Computed values

stannite-type Cu2HgSnTe4, neutral tellurium vacancy (VTe); DFT-r2SCAN; net moment change per monovacancy (ΔM$_{vac}$) 0.00 Bohr magnetons